DFT results

Within scalar-relativistic r²SCAN, an isolated Co⁰–Br⁰ atom pair (lowest-lying state found, taken as positive with the positive pole at Br) is found to have a net electric dipole at a pair distance of 0.25 Å of 0.49 D, a net electric dipole at a pair distance of 0.3 Å of 0.58 D, a net electric dipole at a pair distance of 0.35 Å of 1.43 D, a net electric dipole at a pair distance of 0.4 Å of 1.79 D, a net electric dipole at a pair distance of 0.45 Å of 3.99 D and a net electric dipole at a pair distance of 0.5 Å of 5.41 D.
Within B3LYP-D4/C-PCM, the first transition state in the aqueous cleavage of the Si-N bond of SiF3-N(SiH3)2 (a cluster model of silicon nitride) by two HF (3 further explicit waters, etchant at 1 mol/L, its parts already together, associative path; at this point: Si-F forms and 2 H transfers) is found to have a silicon–nitrogen separation along the bond to the leaving group of 1.685 Å, an abs(ν_imag) of 89 cm⁻¹, a length of the forming Si–F bond of 2.474 Å and a ∠(incoming group···central atom–leaving group) of 80 degrees.
PH₃* on Si-terminated Mo₃Si(110) was studied in RPBE//rev-vdW-DF2 (remark: the same calculation in rev-vdW-DF2 missed its lab check on binding energies), where its adsorption Gibbs free energy ΔG_ads(T, p) at T = 200 °C and p = 10 Pa, harmonic approximation equals 0.41 eV, its adsorption Gibbs free energy ΔG_ads(T, p) at T = 300 °C and p = 10 Pa, harmonic approximation equals 0.65 eV and its adsorption Gibbs free energy ΔG_ads(T, p) at T = 400 °C and p = 10 Pa, harmonic approximation equals 0.88 eV.
Within r²SCAN + Landauer transport, the hcp Ru (10-11)[1-210] symmetrical tilt grain boundary containing H (interstitial solute, N/A = 7.6 nm⁻²) (remark: this method missed its lab check on pure metals' clean boundaries) is found to have a solute-induced increase in specific grain boundary resistance of 0.077 fΩ m², an areal resistance of 0.361 fΩ m², a mean reflection coefficient for electrons of 37.0 % and a G/A (Landauer) of 1.024 ×10¹⁵ S/m².